Relaxed structures from a DFT study of Mg substituting for Ru at the coincidence interface of RuAl(110) with Ti-terminated TiN(111)

They can include metastable forms and reference structures, such as a clean host or a free molecule. Learned potentials proposed many of the starting structures, and made any amorphous part.

A periodic cell (Al78MgN63Ru77Ti84), relaxed in r2SCAN with the first 68 atoms held:
303
Lattice="-2.9827 8.4365 0 -17.8964 -4.2182 0 0.049 0.2962 22.4024" pbc="T T T"
N -12.57 -0.913 18.349
N -15.535 -0.338 18.343
N -14.607 4.693 18.337
N -14.542 -3.151 18.364
N -17.485 -2.55 18.403
N -9.612 -1.518 18.416
N -18.515 0.248 18.357
N -7.617 0.705 18.439
N -10.617 1.309 18.4
N -13.598 1.882 18.378
N -16.556 2.457 18.387
N -19.497 3.048 18.406
N -8.658 3.514 18.415
N -11.647 4.104 18.364
N -3.623 5.074 18.389
N -6.622 5.694 18.447
N -4.571 7.875 18.431
N -4.587 0.071 18.464
N -2.596 2.283 18.455
N -5.631 2.909 18.454
N -9.627 6.313 18.472
Ti -12.896 -2.577 19.523
Ti -15.791 -1.997 19.533
Ti -11.995 2.434 19.497
Ti -0.883 2.808 19.515
Ti -14.958 3.036 19.514
Ti -12.997 5.222 19.54
Ti -4.922 6.165 19.546
Ti -7.98 -0.923 19.558
Ti -10.929 -0.317 19.562
Ti -13.887 0.222 19.587
Ti -2.849 0.608 19.623
Ti -16.855 0.752 19.596
Ti -5.904 1.201 19.615
Ti -8.972 1.828 19.593
Ti -3.946 3.429 19.582
Ti -17.883 3.623 19.553
Ti -7.011 4.033 19.61
Ti -10.038 4.619 19.611
Ti -1.94 5.539 19.564
Ti -7.95 6.827 19.589
Ti -2.895 8.449 19.572
Ru -15.34 4.634 21.64
Ru -18.453 4.808 21.649
Ru -12.335 0.42 21.672
Ru -9.36 0.365 21.673
Ru -15.378 0.53 21.69
Ru -18.414 0.641 21.697
Ru -0.652 0.641 21.748
Ru -12.19 4.625 21.726
Ru -3.452 4.836 21.716
Ru -6.486 0.363 21.788
Ru -9.165 4.659 21.817
Ru -6.302 4.822 21.774
Al -10.859 -1.746 21.929
Al -13.932 -1.593 21.899
Al -17.003 -1.483 21.92
Ru -3.638 0.549 21.852
Al -13.752 2.548 21.922
Al -10.732 2.527 21.921
Al -16.845 2.63 21.941
Al -7.798 2.546 21.99
Al -4.996 2.647 22.024
Al -2.088 2.718 21.974
Al -19.919 2.755 21.967
Al -10.791 6.669 22.092
Al -4.99 6.977 22.1
Al -7.888 6.814 22.215
Al -16.95 -3.95 1.532
Ru -15.445 -1.879 1.532
Ru -12.425 -1.933 1.524
Al -16.935 0.245 1.506
Al -13.908 0.188 1.491
Al -10.905 0.158 1.513
Ru -15.4 2.306 1.538
Al -16.917 4.435 1.487
Al -13.902 4.382 1.481
Al -2.027 4.484 1.542
Ru -9.429 -1.955 1.602
Ru -18.442 -1.84 1.586
Al -7.953 0.175 1.61
Al -2.041 0.268 1.625
Ru -12.385 2.273 1.553
Ru -9.414 2.275 1.596
Ru -6.459 2.304 1.646
Ru -18.424 2.363 1.56
Ru -3.504 2.353 1.63
Al -10.879 4.366 1.588
Al -4.948 4.452 1.598
Ru -3.502 6.603 1.636
Al -5.016 0.216 1.681
Al -7.899 4.402 1.652
Ru -9.437 6.496 1.73
Ru -6.456 6.567 1.739
Al -13.92 -1.902 3.644
Ru -18.416 0.225 3.646
Ru -15.423 0.207 3.606
Ru -12.419 0.199 3.613
Ru -18.399 4.439 3.633
Ru -15.415 4.419 3.615
Ru -12.459 4.41 3.617
Al -16.915 -1.889 3.674
Al -10.942 -1.902 3.683
Ru -9.439 0.198 3.68
Ru -0.5 0.235 3.693
Al -19.888 2.337 3.722
Al -16.914 2.322 3.659
Al -13.924 2.303 3.653
Al -10.922 2.311 3.705
Al -2.005 2.33 3.741
Ru -9.435 4.415 3.718
Ru -6.417 4.435 3.705
Ru -3.476 4.446 3.705
Ru -6.474 0.203 3.754
Ru -3.488 0.222 3.752
Al -7.949 2.316 3.766
Al -4.966 2.319 3.775
Al -10.949 6.527 3.782
Al -7.957 6.538 3.84
Al -4.948 6.559 3.805
Al -16.918 0.197 5.707
Al -13.928 0.207 5.676
Al -10.935 0.235 5.737
Al -16.897 4.422 5.739
Al -13.925 4.436 5.745
Al -11.049 4.432 5.666
Al -7.866 4.431 5.724
Ru -18.382 -1.92 5.815
Ru -15.407 -1.914 5.756
Ru -12.426 -1.895 5.767
Ru -9.462 -1.877 5.834
Al -7.958 0.226 5.842
Al -1.972 0.203 5.832
Ru -18.393 2.301 5.802
Ru -15.43 2.315 5.76
Ru -12.456 2.329 5.765
Al -19.866 4.414 5.776
Al -4.962 4.425 5.847
Al -1.989 4.409 5.798
Al -4.969 0.199 5.872
Ru -6.449 2.323 5.883
Ru -3.472 2.308 5.881
Ru -9.454 2.399 5.897
Ru -6.444 6.54 5.896
Ru -3.454 6.522 5.869
Ru -9.459 6.482 5.961
Al -13.891 -1.935 7.837
Ru -15.424 0.173 7.774
Ru -12.463 0.206 7.794
Al -13.975 2.33 7.84
Al -16.851 -1.96 7.891
Al -10.931 -1.869 7.909
Ru -18.371 0.154 7.879
Ru -0.448 0.155 7.926
Ru -9.494 0.319 7.915
Al -16.906 2.295 7.891
Al -11.111 2.272 7.896
Ru -18.362 4.387 7.885
Ru -15.393 4.43 7.874
Ru -12.373 4.471 7.925
Mg -9.518 4.47 7.92
Al -8.087 -1.724 8.007
Ru -6.445 0.21 7.999
Ru -3.422 0.233 7.988
Al -19.85 2.262 7.971
Al -7.877 2.264 7.99
Al -4.97 2.318 8.022
Al -1.927 2.286 7.976
Ru -3.468 4.39 7.961
Ru -6.554 4.451 7.976
Al -4.947 6.511 8.002
Al -7.859 6.658 8.022
Al -13.957 0.213 9.71
Al -16.835 0.067 9.82
Al -11.027 0.398 9.85
Al -19.745 4.322 9.942
Al -1.909 4.297 9.95
Al -16.823 4.392 9.892
Al -14.019 4.501 9.925
Al -1.828 0.104 10.004
Al -4.907 0.214 10.033
Al -7.994 0.358 9.976
Al -5.013 4.416 9.974
Ru -15.206 -1.956 10.072
Ru -12.35 -1.759 10.133
Ru -15.52 2.221 10.142
Ru -12.669 2.368 10.088
Ru -9.607 2.507 10.113
Al -11.219 4.531 10.143
Al -7.994 4.521 10.106
Ru -18.19 -2.027 10.17
Ru -9.493 -1.718 10.231
Ru -18.375 2.209 10.201
Ru -3.422 6.398 10.221
Ru -6.445 6.54 10.225
Ru -9.499 6.596 10.202
Ru -3.372 2.253 10.269
Ru -6.497 2.391 10.267
Ti -12.965 -2.581 12.3
Ti -16.01 -1.987 12.296
Ti -7.93 -1.077 12.333
Ti -13.895 0.232 12.33
Ti -8.854 1.83 12.331
Ti -11.808 2.44 12.309
Ti -1.046 2.824 12.343
Ti -14.837 3.025 12.31
Ti -17.898 3.631 12.333
Ti -4.976 6.306 12.33
Ti -7.954 6.828 12.328
Ti -10.889 -0.469 12.374
Ti -3.064 0.614 12.381
Ti -16.922 0.893 12.368
Ti -5.954 1.215 12.404
Ti -3.951 3.435 12.364
Ti -6.867 4.022 12.447
Ti -9.835 4.618 12.433
Ti -12.885 5.227 12.353
Ti -2.002 5.737 12.351
Ti -3.058 8.468 12.403
N -12.217 0.742 13.449
N -16.262 -3.661 13.463
N -11.249 -2.084 13.489
N -14.273 -1.449 13.457
N -17.27 -0.816 13.487
N -6.287 -0.468 13.547
N -9.243 0.134 13.49
N -1.371 1.17 13.514
N -15.22 1.363 13.471
N -18.218 1.983 13.528
N -10.193 2.947 13.54
N -13.183 3.539 13.5
N -2.338 4.009 13.512
N -16.213 4.148 13.464
N -5.273 4.602 13.54
N -8.234 5.174 13.549
N -11.221 5.745 13.517
N -4.308 1.771 13.554
N -7.243 2.355 13.574
N -3.323 6.809 13.562
N -6.304 7.394 13.574
Ti -14.592 -3.134 14.646
Ti -17.567 -2.519 14.689
Ti -9.571 -1.545 14.703
Ti -12.578 -0.932 14.68
Ti -15.576 -0.32 14.671
Ti -18.57 0.302 14.704
Ti -7.619 0.675 14.73
Ti -10.57 1.275 14.687
Ti -13.544 1.865 14.658
Ti -2.646 2.296 14.722
Ti -16.538 2.492 14.679
Ti -19.528 3.116 14.71
Ti -11.565 4.095 14.731
Ti -14.574 4.7 14.681
Ti -3.642 5.133 14.721
Ti -6.616 5.714 14.736
Ti -9.578 6.299 14.73
Ti -4.644 0.085 14.771
Ti -5.605 2.895 14.767
Ti -8.574 3.492 14.764
Ti -4.633 7.934 14.751
N -12.91 -2.605 15.912
N -15.885 -2.003 15.924
N -10.922 -0.39 15.935
N -13.905 0.208 15.912
N -16.883 0.808 15.929
N -11.911 2.412 15.933
N -14.896 3.012 15.918
N -17.876 3.626 15.934
N -12.911 5.236 15.939
N -7.934 -0.99 15.978
N -2.973 0.624 15.994
N -5.952 1.223 16.005
N -8.93 1.818 15.974
N -0.978 2.823 15.956
N -3.964 3.431 15.986
N -6.944 4.041 16.003
N -9.925 4.641 15.981
N -1.97 5.638 15.96
N -4.957 6.251 15.992
N -7.937 6.85 16.006
N -2.966 8.452 15.962
Ti -14.214 -1.466 17.147
Ti -11.241 -2.057 17.173
Ti -17.206 -0.875 17.169
Ti -6.282 -0.45 17.24
Ti -9.281 0.164 17.213
Ti -12.261 0.759 17.183
Ti -1.29 1.141 17.229
Ti -15.223 1.345 17.191
Ti -18.197 1.922 17.2
Ti -7.271 2.354 17.24
Ti -10.273 2.962 17.191
Ti -13.266 3.558 17.151
Ti -2.313 3.941 17.209
Ti -16.231 4.162 17.157
Ti -5.304 4.564 17.241
Ti -19.195 4.759 17.194
Ti -11.269 5.78 17.225
Ti -3.27 6.755 17.215
Ti -6.265 7.379 17.248
Ti -4.268 1.753 17.271
Ti -8.297 5.192 17.258

A periodic cell (Al78MgN63Ru77Ti84), relaxed in r2SCAN with the first 68 atoms held:
303
Lattice="-2.9827 8.4365 0 -17.8964 -4.2182 0 0.049 0.2962 22.4024" pbc="T T T"
N -12.57 -0.913 18.349
N -15.535 -0.338 18.343
N -14.607 4.693 18.337
N -14.542 -3.151 18.364
N -17.485 -2.55 18.403
N -9.612 -1.518 18.416
N -18.515 0.248 18.357
N -7.617 0.705 18.439
N -10.617 1.309 18.4
N -13.598 1.882 18.378
N -16.556 2.457 18.387
N -19.497 3.048 18.406
N -8.658 3.514 18.415
N -11.647 4.104 18.364
N -3.623 5.074 18.389
N -6.622 5.694 18.447
N -4.571 7.875 18.431
N -4.587 0.071 18.464
N -2.596 2.283 18.455
N -5.631 2.909 18.454
N -9.627 6.313 18.472
Ti -12.896 -2.577 19.523
Ti -15.791 -1.997 19.533
Ti -11.995 2.434 19.497
Ti -0.883 2.808 19.515
Ti -14.958 3.036 19.514
Ti -12.997 5.222 19.54
Ti -4.922 6.165 19.546
Ti -7.98 -0.923 19.558
Ti -10.929 -0.317 19.562
Ti -13.887 0.222 19.587
Ti -2.849 0.608 19.623
Ti -16.855 0.752 19.596
Ti -5.904 1.201 19.615
Ti -8.972 1.828 19.593
Ti -3.946 3.429 19.582
Ti -17.883 3.623 19.553
Ti -7.011 4.033 19.61
Ti -10.038 4.619 19.611
Ti -1.94 5.539 19.564
Ti -7.95 6.827 19.589
Ti -2.895 8.449 19.572
Ru -15.34 4.634 21.64
Ru -18.453 4.808 21.649
Ru -12.335 0.42 21.672
Ru -9.36 0.365 21.673
Ru -15.378 0.53 21.69
Ru -18.414 0.641 21.697
Ru -0.652 0.641 21.748
Ru -12.19 4.625 21.726
Ru -3.452 4.836 21.716
Ru -6.486 0.363 21.788
Ru -9.165 4.659 21.817
Ru -6.302 4.822 21.774
Al -10.859 -1.746 21.929
Al -13.932 -1.593 21.899
Al -17.003 -1.483 21.92
Ru -3.638 0.549 21.852
Al -13.752 2.548 21.922
Al -10.732 2.527 21.921
Al -16.845 2.63 21.941
Al -7.798 2.546 21.99
Al -4.996 2.647 22.024
Al -2.088 2.718 21.974
Al -19.919 2.755 21.967
Al -10.791 6.669 22.092
Al -4.99 6.977 22.1
Al -7.888 6.814 22.215
Al -16.941 -3.952 1.51
Ru -15.444 -1.877 1.53
Ru -12.424 -1.935 1.525
Al -16.936 0.246 1.506
Al -13.908 0.189 1.489
Al -10.91 0.157 1.505
Ru -15.399 2.309 1.539
Al -16.916 4.435 1.486
Al -13.891 4.38 1.502
Al -2.033 4.483 1.547
Ru -9.433 -1.965 1.599
Ru -18.443 -1.841 1.585
Al -7.974 0.177 1.577
Al -2.049 0.269 1.614
Ru -12.385 2.272 1.554
Ru -9.419 2.282 1.596
Ru -6.465 2.32 1.646
Ru -18.423 2.361 1.558
Ru -3.51 2.359 1.63
Al -10.887 4.367 1.599
Al -4.969 4.453 1.631
Ru -3.508 6.593 1.639
Al -5.017 0.223 1.666
Al -7.901 4.409 1.667
Ru -9.443 6.494 1.734
Ru -6.462 6.565 1.736
Al -13.924 -1.903 3.642
Ru -18.418 0.221 3.645
Ru -15.419 0.211 3.603
Ru -12.419 0.195 3.612
Ru -0.478 0.229 3.648
Ru -18.399 4.438 3.628
Ru -15.415 4.418 3.618
Al -16.911 -1.886 3.674
Al -10.938 -1.915 3.68
Ru -9.451 0.195 3.667
Ru -6.512 0.204 3.698
Ru -3.495 0.227 3.737
Al -19.886 2.325 3.72
Al -16.918 2.321 3.658
Al -13.918 2.307 3.651
Al -10.925 2.309 3.703
Al -2.012 2.328 3.746
Ru -12.435 4.403 3.663
Ru -9.444 4.419 3.731
Ru -3.488 4.442 3.717
Al -7.963 2.323 3.757
Al -4.98 2.326 3.786
Ru -6.456 4.435 3.76
Al -10.967 6.519 3.774
Al -7.952 6.542 3.841
Al -4.968 6.55 3.812
Al -16.913 0.2 5.699
Al -13.925 0.209 5.675
Al -10.93 0.227 5.733
Al -5.078 0.222 5.734
Al -1.889 0.206 5.7
Al -16.909 4.42 5.737
Ru -18.376 -1.915 5.81
Ru -15.403 -1.914 5.758
Ru -12.427 -1.893 5.761
Ru -9.468 -1.881 5.836
Al -7.97 0.23 5.817
Ru -18.394 2.3 5.803
Ru -15.425 2.316 5.754
Ru -12.449 2.335 5.771
Ru -9.462 2.346 5.845
Al -19.877 4.414 5.768
Al -13.935 4.436 5.751
Al -10.967 4.443 5.802
Al -1.99 4.397 5.801
Ru -3.481 2.245 5.944
Ru -6.491 2.34 5.885
Al -4.966 4.424 5.867
Al -7.976 4.46 5.858
Ru -3.457 6.516 5.863
Ru -9.481 6.557 5.887
Ru -6.463 6.613 5.968
Al -13.889 -1.91 7.833
Ru -15.416 0.184 7.769
Ru -12.441 0.247 7.777
Al -13.981 2.342 7.846
Al -16.856 -1.95 7.885
Al -10.943 -1.863 7.909
Ru -18.342 0.197 7.884
Ru -0.539 0.158 7.935
Ru -9.46 0.27 7.91
Al -16.902 2.321 7.886
Al -11.015 2.361 7.906
Ru -18.391 4.396 7.885
Ru -15.425 4.44 7.868
Ru -12.476 4.465 7.909
Ru -6.412 0.248 7.99
Mg -3.447 0.198 7.953
Al -19.861 2.269 7.966
Al -7.991 2.37 8.004
Al -5.089 2.43 8.021
Al -1.828 2.373 7.972
Ru -3.438 4.343 7.976
Ru -9.53 4.437 7.964
Ru -6.516 4.488 7.982
Al -4.846 6.397 8.01
Al -8.095 6.467 8.018
Al -10.978 6.584 7.997
Al -13.945 0.225 9.698
Al -16.821 0.079 9.823
Al -11.041 0.364 9.816
Al -19.757 4.331 9.945
Al -16.841 4.4 9.89
Al -14.033 4.497 9.922
Al -7.982 0.35 9.977
Al -1.895 4.287 9.966
Al -5.025 4.433 9.978
Al -11.121 4.501 10.001
Al -8.092 4.489 10.003
Ru -15.212 -1.944 10.064
Ru -12.364 -1.76 10.126
Al -1.723 0.081 10.137
Al -5.038 0.209 10.137
Ru -15.527 2.229 10.143
Ru -12.672 2.376 10.095
Ru -18.193 -2.008 10.163
Ru -9.487 -1.754 10.241
Ru -18.381 2.226 10.197
Ru -3.413 2.212 10.225
Ru -9.652 2.403 10.185
Ru -3.412 6.369 10.22
Ru -9.508 6.595 10.24
Ru -6.458 6.591 10.18
Ru -6.508 2.42 10.281
Ti -12.951 -2.582 12.301
Ti -16.001 -1.991 12.296
Ti -13.889 0.23 12.324
Ti -11.799 2.438 12.303
Ti -14.826 3.022 12.306
Ti -3.944 3.424 12.328
Ti -17.891 3.625 12.332
Ti -12.868 5.229 12.322
Ti -4.981 6.308 12.318
Ti -7.958 6.837 12.344
Ti -7.929 -1.063 12.357
Ti -10.875 -0.455 12.356
Ti -3.075 0.608 12.395
Ti -16.917 0.888 12.37
Ti -5.966 1.212 12.438
Ti -8.842 1.837 12.375
Ti -1.036 2.82 12.36
Ti -6.884 4.017 12.418
Ti -9.845 4.624 12.419
Ti -1.995 5.728 12.359
Ti -3.045 8.465 12.427
N -12.212 0.743 13.442
N -11.239 -2.084 13.476
N -14.267 -1.451 13.453
N -17.264 -0.821 13.489
N -9.243 0.138 13.499
N -1.371 1.165 13.522
N -15.216 1.361 13.468
N -18.212 1.98 13.528
N -13.179 3.541 13.498
N -2.337 4.003 13.507
N -16.206 4.146 13.461
N -5.276 4.595 13.522
N -19.233 4.773 13.468
N -8.241 5.174 13.542
N -11.222 5.748 13.516
N -6.288 -0.467 13.573
N -4.313 1.774 13.557
N -7.237 2.369 13.59
N -10.191 2.953 13.551
N -3.323 6.804 13.559
N -6.303 7.391 13.573
Ti -14.587 -3.136 14.645
Ti -17.561 -2.522 14.696
Ti -9.577 -1.544 14.701
Ti -12.573 -0.93 14.675
Ti -15.573 -0.321 14.669
Ti -18.567 0.299 14.706
Ti -10.57 1.275 14.69
Ti -13.541 1.862 14.656
Ti -2.647 2.299 14.72
Ti -16.532 2.49 14.678
Ti -19.523 3.111 14.712
Ti -11.567 4.094 14.725
Ti -14.566 4.7 14.674
Ti -3.64 5.127 14.708
Ti -6.617 5.712 14.728
Ti -9.578 6.295 14.734
Ti -4.641 0.083 14.781
Ti -7.618 0.677 14.751
Ti -5.601 2.901 14.764
Ti -8.573 3.501 14.77
Ti -4.633 7.929 14.754
N -12.905 -2.605 15.908
N -15.882 -2.004 15.924
N -10.922 -0.39 15.935
N -13.902 0.207 15.91
N -16.88 0.807 15.929
N -11.913 2.414 15.934
N -14.894 3.013 15.916
N -17.873 3.624 15.934
N -12.91 5.235 15.937
N -7.935 -0.99 15.982
N -2.971 0.624 15.996
N -5.949 1.227 16.011
N -8.93 1.821 15.981
N -0.977 2.822 15.956
N -3.961 3.431 15.984
N -6.944 4.043 16.002
N -9.928 4.642 15.983
N -1.971 5.636 15.959
N -4.956 6.246 15.988
N -7.935 6.848 16.008
N -2.963 8.45 15.963
Ti -14.213 -1.466 17.145
Ti -13.266 3.557 17.149
Ti -11.24 -2.057 17.172
Ti -17.205 -0.875 17.17
Ti -6.282 -0.45 17.243
Ti -9.282 0.164 17.215
Ti -12.261 0.76 17.183
Ti -1.291 1.14 17.23
Ti -15.221 1.345 17.19
Ti -18.196 1.921 17.199
Ti -7.271 2.356 17.244
Ti -10.273 2.962 17.191
Ti -2.313 3.942 17.208
Ti -16.231 4.162 17.156
Ti -5.303 4.565 17.237
Ti -19.193 4.758 17.196
Ti -11.269 5.781 17.224
Ti -3.269 6.754 17.214
Ti -6.265 7.377 17.25
Ti -4.268 1.754 17.274
Ti -8.296 5.194 17.259

A periodic cell (Al78MgN63Ru77Ti84), relaxed in r2SCAN with the first 68 atoms held:
303
Lattice="-2.9827 8.4365 0 -17.8964 -4.2182 0 0.049 0.2962 22.4024" pbc="T T T"
N -12.57 -0.913 18.349
N -15.535 -0.338 18.343
N -14.607 4.693 18.337
N -14.542 -3.151 18.364
N -17.485 -2.55 18.403
N -9.612 -1.518 18.416
N -18.515 0.248 18.357
N -7.617 0.705 18.439
N -10.617 1.309 18.4
N -13.598 1.882 18.378
N -16.556 2.457 18.387
N -19.497 3.048 18.406
N -8.658 3.514 18.415
N -11.647 4.104 18.364
N -3.623 5.074 18.389
N -6.622 5.694 18.447
N -4.571 7.875 18.431
N -4.587 0.071 18.464
N -2.596 2.283 18.455
N -5.631 2.909 18.454
N -9.627 6.313 18.472
Ti -12.896 -2.577 19.523
Ti -15.791 -1.997 19.533
Ti -11.995 2.434 19.497
Ti -0.883 2.808 19.515
Ti -14.958 3.036 19.514
Ti -12.997 5.222 19.54
Ti -4.922 6.165 19.546
Ti -7.98 -0.923 19.558
Ti -10.929 -0.317 19.562
Ti -13.887 0.222 19.587
Ti -2.849 0.608 19.623
Ti -16.855 0.752 19.596
Ti -5.904 1.201 19.615
Ti -8.972 1.828 19.593
Ti -3.946 3.429 19.582
Ti -17.883 3.623 19.553
Ti -7.011 4.033 19.61
Ti -10.038 4.619 19.611
Ti -1.94 5.539 19.564
Ti -7.95 6.827 19.589
Ti -2.895 8.449 19.572
Ru -15.34 4.634 21.64
Ru -18.453 4.808 21.649
Ru -12.335 0.42 21.672
Ru -9.36 0.365 21.673
Ru -15.378 0.53 21.69
Ru -18.414 0.641 21.697
Ru -0.652 0.641 21.748
Ru -12.19 4.625 21.726
Ru -3.452 4.836 21.716
Ru -6.486 0.363 21.788
Ru -9.165 4.659 21.817
Ru -6.302 4.822 21.774
Al -10.859 -1.746 21.929
Al -13.932 -1.593 21.899
Al -17.003 -1.483 21.92
Ru -3.638 0.549 21.852
Al -13.752 2.548 21.922
Al -10.732 2.527 21.921
Al -16.845 2.63 21.941
Al -7.798 2.546 21.99
Al -4.996 2.647 22.024
Al -2.088 2.718 21.974
Al -19.919 2.755 21.967
Al -10.791 6.669 22.092
Al -4.99 6.977 22.1
Al -7.888 6.814 22.215
Al -16.951 -3.952 1.533
Ru -15.446 -1.879 1.532
Ru -12.422 -1.934 1.524
Al -16.932 0.247 1.503
Al -13.909 0.187 1.49
Al -10.905 0.158 1.509
Ru -15.397 2.309 1.54
Al -16.914 4.437 1.486
Al -13.889 4.381 1.502
Al -2.016 4.483 1.521
Ru -9.43 -1.959 1.6
Ru -18.438 -1.843 1.584
Al -7.954 0.178 1.607
Al -2.045 0.266 1.628
Ru -12.386 2.27 1.552
Ru -9.415 2.28 1.598
Ru -6.462 2.309 1.643
Ru -3.508 2.349 1.634
Ru -18.421 2.365 1.557
Al -10.897 4.367 1.578
Al -4.967 4.451 1.614
Ru -3.505 6.6 1.637
Al -5.013 0.22 1.686
Al -7.898 4.407 1.653
Ru -9.44 6.502 1.736
Ru -6.458 6.569 1.737
Al -13.92 -1.902 3.637
Ru -18.409 0.225 3.639
Ru -15.421 0.21 3.604
Ru -12.42 0.195 3.612
Ru -18.396 4.443 3.631
Ru -15.41 4.42 3.618
Al -16.918 -1.891 3.676
Al -10.934 -1.91 3.681
Ru -9.442 0.201 3.675
Ru -0.505 0.227 3.692
Al -19.88 2.342 3.717
Al -16.913 2.324 3.657
Al -13.915 2.308 3.655
Al -10.932 2.305 3.701
Al -1.997 2.322 3.738
Ru -12.432 4.408 3.661
Ru -9.47 4.419 3.689
Ru -6.454 4.433 3.738
Ru -3.45 4.446 3.665
Ru -6.473 0.213 3.756
Ru -3.491 0.223 3.761
Al -7.949 2.32 3.768
Al -4.977 2.328 3.786
Al -10.96 6.538 3.778
Al -7.951 6.543 3.842
Al -4.965 6.547 3.813
Al -16.918 0.195 5.706
Al -13.93 0.212 5.674
Al -10.934 0.224 5.729
Al -16.899 4.422 5.734
Al -8.057 4.439 5.726
Al -4.868 4.424 5.719
Ru -18.383 -1.923 5.819
Ru -15.401 -1.912 5.752
Ru -12.428 -1.892 5.759
Ru -9.461 -1.878 5.837
Al -7.965 0.245 5.839
Al -1.971 0.183 5.84
Ru -18.386 2.302 5.802
Ru -15.426 2.318 5.755
Ru -12.448 2.337 5.776
Ru -9.47 2.341 5.838
Al -19.866 4.417 5.769
Al -13.926 4.439 5.754
Al -10.957 4.447 5.802
Al -1.981 4.409 5.781
Al -4.977 0.219 5.883
Ru -3.46 2.301 5.875
Ru -3.447 6.523 5.857
Ru -9.472 6.563 5.893
Ru -6.466 2.401 5.959
Ru -6.459 6.467 5.97
Al -13.884 -1.906 7.832
Ru -15.424 0.189 7.774
Ru -12.45 0.253 7.771
Al -13.977 2.347 7.846
Al -16.838 -1.935 7.884
Al -10.957 -1.886 7.903
Ru -18.383 0.153 7.879
Ru -9.502 0.229 7.92
Ru -0.424 0.193 7.935
Al -16.915 2.296 7.889
Al -10.999 2.378 7.907
Ru -18.363 4.398 7.878
Ru -15.415 4.434 7.869
Ru -12.451 4.469 7.918
Ru -3.424 0.146 7.991
Ru -6.497 0.298 8.007
Al -4.844 2.203 8.029
Al -19.846 2.274 7.964
Al -8.115 2.267 8.001
Al -1.948 2.264 7.977
Mg -6.494 4.433 7.957
Ru -3.517 4.388 7.953
Ru -9.424 4.476 7.963
Al -10.968 6.592 7.998
Al -4.827 6.597 8.001
Al -8.081 6.673 8.025
Al -13.944 0.234 9.698
Al -16.84 0.075 9.816
Al -11.068 0.366 9.825
Al -1.925 4.298 9.942
Al -16.835 4.398 9.891
Al -14.029 4.499 9.922
Al -1.841 0.099 10.007
Al -4.886 0.188 10.021
Al -8.004 0.367 10.006
Al -19.724 4.344 9.951
Al -11.095 4.523 10.001
Ru -15.205 -1.935 10.064
Ru -12.368 -1.763 10.126
Ru -15.529 2.226 10.142
Ru -12.669 2.388 10.096
Al -4.856 4.409 10.089
Al -8.226 4.506 10.141
Ru -18.192 -2.017 10.165
Ru -9.493 -1.76 10.243
Ru -18.38 2.206 10.199
Ru -9.661 2.399 10.183
Ru -6.467 2.459 10.228
Ru -6.458 6.43 10.174
Ru -3.409 6.44 10.21
Ru -9.509 6.666 10.237
Ru -3.366 2.229 10.271
Ti -12.954 -2.583 12.301
Ti -16.009 -1.991 12.292
Ti -13.889 0.229 12.324
Ti -5.973 1.199 12.349
Ti -11.806 2.437 12.307
Ti -1.045 2.822 12.343
Ti -14.826 3.022 12.305
Ti -17.893 3.627 12.333
Ti -12.868 5.23 12.322
Ti -4.981 6.296 12.329
Ti -7.954 6.82 12.322
Ti -7.93 -1.056 12.36
Ti -10.875 -0.455 12.359
Ti -3.062 0.62 12.394
Ti -16.917 0.89 12.367
Ti -8.847 1.835 12.383
Ti -3.943 3.417 12.41
Ti -6.871 4.03 12.416
Ti -1.997 5.733 12.356
Ti -3.06 8.466 12.403
Ti -9.86 4.625 12.452
N -12.213 0.742 13.443
N -11.24 -2.084 13.477
N -14.27 -1.45 13.452
N -17.266 -0.82 13.486
N -9.245 0.14 13.503
N -1.37 1.167 13.517
N -15.217 1.361 13.468
N -18.215 1.98 13.526
N -13.182 3.541 13.501
N -2.332 4.008 13.519
N -16.208 4.146 13.46
N -5.276 4.598 13.541
N -19.242 4.772 13.462
N -8.24 5.174 13.548
N -11.228 5.752 13.524
N -6.282 -0.463 13.558
N -4.322 1.757 13.553
N -7.233 2.364 13.567
N -10.193 2.949 13.555
N -3.323 6.805 13.559
N -6.304 7.392 13.561
Ti -14.588 -3.135 14.643
Ti -17.565 -2.522 14.688
Ti -9.574 -1.545 14.703
Ti -12.575 -0.93 14.675
Ti -15.573 -0.322 14.669
Ti -18.569 0.299 14.704
Ti -7.611 0.681 14.743
Ti -10.574 1.276 14.695
Ti -13.544 1.862 14.657
Ti -2.639 2.295 14.731
Ti -16.535 2.491 14.677
Ti -19.526 3.115 14.708
Ti -11.568 4.093 14.73
Ti -14.569 4.7 14.674
Ti -3.64 5.133 14.726
Ti -6.615 5.711 14.726
Ti -9.577 6.297 14.738
Ti -4.631 7.929 14.749
Ti -4.642 0.084 14.767
Ti -5.611 2.889 14.758
Ti -8.573 3.501 14.771
N -12.907 -2.606 15.908
N -15.884 -2.004 15.922
N -10.923 -0.391 15.936
N -13.903 0.206 15.91
N -16.88 0.807 15.928
N -11.914 2.413 15.936
N -14.896 3.013 15.916
N -17.874 3.625 15.932
N -12.912 5.236 15.938
N -7.934 -0.988 15.98
N -2.973 0.621 15.994
N -5.95 1.224 16.006
N -8.928 1.82 15.979
N -0.976 2.822 15.958
N -3.964 3.428 15.987
N -6.943 4.041 16.001
N -9.927 4.643 15.984
N -1.969 5.638 15.96
N -4.958 6.249 15.99
N -7.936 6.849 16.005
N -2.964 8.451 15.961
Ti -14.213 -1.466 17.144
Ti -13.266 3.557 17.149
Ti -11.242 -2.057 17.172
Ti -17.206 -0.876 17.168
Ti -6.282 -0.449 17.24
Ti -9.281 0.164 17.215
Ti -12.261 0.759 17.183
Ti -1.291 1.139 17.228
Ti -15.222 1.345 17.19
Ti -18.197 1.922 17.199
Ti -7.271 2.356 17.243
Ti -10.271 2.963 17.192
Ti -2.312 3.941 17.212
Ti -16.231 4.162 17.156
Ti -5.304 4.564 17.239
Ti -19.194 4.759 17.193
Ti -11.269 5.781 17.225
Ti -3.269 6.755 17.215
Ti -6.265 7.377 17.248
Ti -4.269 1.753 17.271
Ti -8.296 5.194 17.26
